## Ni4AgPdSn8 in C2/m, -2% biaxial strain in the (001) plane
DFT-r2SCAN results
calculated Eg: 0.0 eV

## Zr3AlC in Pm-3m
N12 results
calculated Eg: 0.0 eV

## MoPt3S8 in C2/m
DFT-HSE06 results
remark: not the ground state
calculated Eg: 0.0 eV

## CS14 in R-3m, at 1 GPa
rev-vdW-DF2 results
calculated Eg: 2.2 eV

## LiTaS3 in R3c
MN12-L results
calculated Eg: 1.0 eV

## Ag3O2 in R-3m
DFT-PBEsol results
calculated Eg: 0.0 eV

## NbMo6Cr in Cmmm
optB88-vdW results
calculated Eg: 0.0 eV

## Hf3GaC2 in P63/mmc
TPSS results
calculated Eg: 0.0 eV

## FeCo3Si2 in C2/m, at 7.5 GPa
DFT-r2SCAN results
calculated Eg: 0.0 eV

## Co3Ni3Al5Ge in Cmm2, on the lattice of Co3Ru3Al5Ge
DFT-PBEsol results
calculated Eg: 0.0 eV

## K2NaGeOF5 in I4mm, +2.25% biaxial strain in the (110) plane, other dimensions held
DFT-HSE06 results
calculated Eg: 5.2 eV

## TaIrCo6 in P4/mmm
DFT-PBEsol results
calculated Eg: 0.0 eV

## Ca2SnGeO6 in I4/m
DFT-r2SCAN results
calculated Eg: 2.8 eV

## SrFeRhAs2 in C2
DFT-r2SCAN results
calculated Eg: 0.0 eV

## Rb4IrO4 in C2/m
DFT-PBEsol results
calculated Eg: 0.4 eV

## TiAu4 in I4/m, +1.5% uniaxial strain along [110]
HSE12 results
calculated Eg: 0.0 eV